- Si8Ge3C (space group Pm): PET-MAD-S 1.6 (machine-learned potential) (remark: doubtful: the cell and its end members may not have kept one structure) alloy formation enthalpy from the Pm parent compounds Si2C and Si2Ge 62.97 meV/atom
- Sn3S2 (space group P21/m): rev-vdW-DF2 average spacing between neighboring layers 6.332 Å
- Sb2S3 (space group C2/m), sheet, 2 layers: PBEsol+D3 electron affinity χ 4.82 eV
- SnSi5Ge6 (space group P3m1), B_Si (site 3 of 5), 1 in 15: GGA-PBE substitution energy 0.70 eV
- InGaAlAs3 (space group Imm2), neutral As vacancy (next to 2 Al and 2 In), 30-atom cell, from the pure elements: SevenNet-0+D3(BJ) (machine-learned potential) E_f 2.19 eV
- ZrS2(010) surface (space group P21/c), 9.5 Å film: MACE-MPA-0 (machine-learned potential) surface energy per unit area 0.82 J m-2
- VPt3 (space group Pm-3m): r²SCAN magnetization M 0.34 μ_B/atom [lab value: saturation moment per atom 0.0253 μB (Cu3Au type, atomically ordered)]
- ZrHfO4 (space group P21/m): SevenNet-l3i5 (machine-learned potential) V/N 11.5 Å^3/atom
- L11 CuNi(10-10) surface, 5.7 Å film: GGA-PBEsol (remark: doubtful) spin polarization around the Fermi energy -40.29 %
- TaSiC2 (space group P3m1), P_C (next to 3 Si and 1 Ta), 25% P: GGA-PBEsol lattice parameter along the a axis 3.278 Å, lattice parameter c 11.74 Å, ⟨d⟩ from the doped site to its 4 NNs 2.280 Å, lattice volume change on a per-atom basis 12.23 %
- SnPbCs2Br3Cl3 (space group Cmmm): PET-OMAD-S (machine-learned potential) maximum zone-centre vibrational frequency of the computational cell 235.9 cm⁻¹
- LiPSe2 (space group Cc), neutral Se vacancy (2-fold site), under +2.4% of biaxial strain in the (100) plane (on the ordered crystal's own axes), 32-atom cell: revPBE computed maximum bandgap in the neighbourhood of the Fermi energy 0.988 eV, computed electronic gap between occupied and empty levels 0.988 eV
- MgZnO2 (space group P3m1), (11-20) surface, 4.9 Å film: optB86b-vdW (remark: doubtful: it includes the strain energy of another functional's geometry) surface energy per unit area 1.43 J m-2
- FeTaP(010) surface (space group Pnma), 5.3 Å film: LDA (remark: doubtful) electron work function 4.83 eV
- HfIrSi2 (space group Pmn21), (100) surface, 8.1 Å film: GGA-PBEsol DOS near EF (about ±0.2 eV) 0.438 states/eV per atom
- MoNaO2(11-20) surface (space group R-3m), 8.5 Å film: RPBE electron work function 1.90 eV